Simulation summary

We ran r²SCAN on orthorhombic LiSr2Zn [Amm2, No. 38] and found that its bulk modulus B_0 is 19 GPa.

When monoclinic Ag2GeMgO4 [Pc, No. 7] is calculated with r²SCAN, the bulk modulus B_0 is 97 GPa.

When tetragonal GaMnSi [I4/mmm, No. 139] is calculated with r²SCAN, the bulk modulus B_0 is 153 GPa.

We ran r²SCAN on monoclinic Ge24PdSc4V23 [C2, No. 5] and found that its bulk modulus B_0 is 138 GPa.

We ran r²SCAN on tetragonal As2NbNi4 [P4_2/mnm, No. 136] and found that its bulk modulus B_0 is 202 GPa.

When tetragonal Al2Ca4N [I4_1/amd, No. 141] is calculated with r²SCAN, the bulk modulus B_0 is 49 GPa.

We ran r²SCAN on tetragonal BiScZr2 [I-4, No. 82] and found that its bulk modulus B_0 is 82 GPa.

When monoclinic O4TiV [C2/m, No. 12] is calculated with r²SCAN, the bulk modulus B_0 is 179 GPa.

When tetragonal Ga2NV4 [I4_1/amd, No. 141] is calculated with r²SCAN, the bulk modulus B_0 is 158 GPa.

We ran r2SCAN+rVV10 on BaPdGe2 [Pmmn] and found that its bulk modulus B_0 is 62 GPa.

We ran r²SCAN on Ra2CaOsO6 [Fm-3m] and found that its bulk modulus B_0 is 120 GPa.

We ran r2SCAN+rVV10 on Na5TlF8 [Immm] and found that its bulk modulus B_0 is 32 GPa.

We ran r²SCAN on orthorhombic AuPb4Rb3 [Pmmn, No. 59] and found that its bulk modulus B_0 is 14 GPa.

When tetragonal BaMg4Si3 [P4/mmm, No. 123] is calculated with r²SCAN, the bulk modulus B_0 is 56 GPa.

We ran LDA on ScPd6Si4 [P-6m2] and found that its bulk modulus B_0 is 196 GPa.

When orthorhombic AsBaIn [Pnma, No. 62] is calculated with r²SCAN, the bulk modulus B_0 is 38 GPa.